Simulation summary

## orthorhombic Sr3ZnGe2 (Pnma)
r2SCAN meta-GGA results
mean Sr Bader volume: 22.7 Å^3
mean Zn Bader volume: 23.5 Å^3
mean Ge Bader volume: 43.7 Å^3

## orthorhombic Cr2Ni3Pt3 (Pmmm)
r2SCAN meta-GGA results
elastic constant C11: 274 GPa
elastic constant C12: 156 GPa
elastic constant C13: 156 GPa
elastic constant C22: 314 GPa
elastic constant C23: 153 GPa
elastic constant C33: 283 GPa

## monoclinic ordered Ba3Sb1.5P0.5 (P21/c)
r2SCAN+rVV10 results
3p orbital population per P atom (occupied states): 5.0
centre of gravity of the occupied P 3p states with respect to the top of the valence band: -0.83 eV

## monoclinic TiPd2Au3 (P21/m)
r2SCAN meta-GGA results
mean Ti Bader volume: 9.7 Å^3
mean Pd Bader volume: 16.3 Å^3
mean Au Bader volume: 18.2 Å^3

## MgFe3O(PO4)3 (P21/m)
HSE06 hybrid DFT results
magnitude of the largest Fe magnetic moment within atomic spheres: 4.06 Bohr magnetons
magnitude of the largest O magnetic moment within atomic spheres: 0.12 Bohr magnetons

## monoclinic LiGaCl4 (P21/c)
r2SCAN meta-GGA results
ratio of bulk to shear moduli (K/G): 1.53
longitudinal elastic wave velocity (vl): 2.79 km/s
sound velocity vT (shear mode): 1.65 km/s
mean sound velocity vm: 1.82 km/s
θ_Debye: 186 K
minimum lattice thermal conductivity: 0.40 W/mK

## tetragonal Fe6CoRh (P4/mmm)
r2SCAN meta-GGA results
3d orbital population per Fe atom (occupied states): 6.7
occupied Fe 3d band center relative to the Fermi level: -2.61 eV
3d orbital population per Co atom (occupied states): 7.8
occupied Co 3d band center relative to the Fermi level: -2.68 eV
4d orbital population per Rh atom (occupied states): 8.4
occupied Rh 4d band center relative to the Fermi level: -3.22 eV

## orthorhombic Ti4V3Co5 (Amm2)
r2SCAN meta-GGA results
Ti 3d partial density of states at the Fermi level per eV per Ti atom: 1.02
V 3d partial density of states at the Fermi level per eV per V atom: 0.85
Co 3d partial density of states at the Fermi level per eV per Co atom: 0.69

## orthorhombic EuCrGeO5 (Pbam)
r2SCAN+U results
largest sphere-integrated spin magnetic moment: 6.08 Bohr magnetons
min E(other magnetic orders) − min E(altermagnetic orders): -13 meV per magnetic atom

## triclinic AuSe2Br6 (P-1)
r2SCAN+rVV10 results
electron effective mass for density of states calculations: 2.4 mₑ
conduction-band effective DOS at 300 K: 9.4e+19 cm⁻³
energy of the next same-spin conduction band above the lowest conduction band: 0.56 eV
effective hole mass: 1.5 mₑ
hole DOS effective mass: 3.0 mₑ
VB effective density of states at 300 K: 1.3e+20 cm⁻³

## Ca2MgPd5Ga2 (P4/mbm)
r2SCAN meta-GGA results
450 nm reflectance: 54 %
550 nm reflectance: 60 %
633 nm reflectance: 62 %
650 nm reflectance: 64 %

## monoclinic (NO2)2(S3O10) (Cc)
r2SCAN+rVV10 results
mean N Bader volume: 6.1 Å^3
mean S Bader volume: 4.0 Å^3
mean O Bader volume: 15.6 Å^3

## monoclinic Ge3Se4 (C2/m)
r2SCAN meta-GGA results
elastic constant C11: 77.3 GPa
elastic constant C12: 36.0 GPa
elastic constant C13: 35.8 GPa
elastic constant C22: 97.5 GPa
elastic constant C23: 30.4 GPa
elastic constant C33: 85.1 GPa

## tetragonal Fr2AgCl4 (P4/mmm)
HSE06 hybrid DFT results
calculated direct gap Eg^dir: 1.73 eV
calculated E_gap with SO coupling: 1.71 eV

## monoclinic Sr2Ca3Ag2 (C2/m)
r2SCAN meta-GGA results
average volume per atom: 36.4 Å³ per atom

## orthorhombic TaV5S2 (Immm)
r2SCAN meta-GGA results
density of states at the Fermi level with spin-orbit coupling: 0.73 per eV per atom
atomisation energy per atom including spin-orbit effects: 5.13 eV atom⁻¹

## tetragonal RbMg4Bi2Sb (P4/mmm)
HSE06 hybrid DFT results
calculated VBM–CBM gap: 1.21 eV

## tetragonal La2CuTi3O10 (I-4m2)
r2SCAN meta-GGA results
calculated direct gap Eg^dir: 1.29 eV

## tetragonal Pd6BiSe2 (I4mm)
r2SCAN meta-GGA results
ε2 at 3 eV excluding the intraband (Drude) term: 7.8
ε2 at 5 eV excluding the intraband (Drude) term: 5.3

## Sc6CSe3S2 (C2/m)
r2SCAN meta-GGA results
bulk modulus B: 98 GPa

## monoclinic Na3LiZr2O6 (C2/m)
r2SCAN meta-GGA results
effective mass of electrons: 1.30 mₑ

## triclinic Na4Al3Ta(PO4)6 (P1)
r2SCAN meta-GGA results
minimum phosphorus–oxygen bond distance d_min: 1.50 Å
minimum aluminum–oxygen bond distance d_min: 1.81 Å
minimum tantalum–oxygen bond distance d_min: 1.95 Å
minimum sodium–oxygen bond distance d_min: 2.30 Å

## triclinic Mo2TcSe4 (P-1)
r2SCAN meta-GGA results
formation enthalpy: -0.67 eV atom⁻¹

## ZrTi2Nb (P4/mmm)
r2SCAN meta-GGA results
ε2 at 0.5 eV excluding the intraband (Drude) term: 67
ε2 at 0.75 eV excluding the intraband (Drude) term: 54
ε2 at 1 eV excluding the intraband (Drude) term: 53
ε2 at 1.25 eV excluding the intraband (Drude) term: 38
ε2 at 1.5 eV excluding the intraband (Drude) term: 28
ε2 at 2 eV excluding the intraband (Drude) term: 17